First-principles data

Al at the Σ9 (221)[1-10] symmetric tilt grain boundary in fcc Rh, one solute atom per 0.87 nm² by RPBE (remark: the same calculation in r2SCAN missed its lab check) => ΔE_seg for the most stable segregation site, bulk Rh substitutional reference (negative = attractive) -0.08 eV